Calculated properties

When Pnma LaInO3(100) on P213 ZrOS(110) is calculated with r²SCAN+rVV10 with HSE06 band edges, the valence offset (film less substrate) is -1.18 eV and the conduction offset (film less substrate) is -0.316 eV. We ran r²SCAN+rVV10 with HSE06 band edges on CdS (11-20) (P6₃mc) grown on SrNiF₆ (10-10) (R-3m) and found that its valence offset (film less substrate) is 3.08 eV and its conduction offset (film less substrate) is 1.44 eV.